Computed values

elementary step cyclo[CH(O)CH2CHCHCHCH]* → cyclo[CCHCH2CH(O)CHCH]* + H* on the Ru(10-15) surface
functional: RPBE//rev-vdW-DF2
activation barrier from the adsorbed reactant: 0.73 eV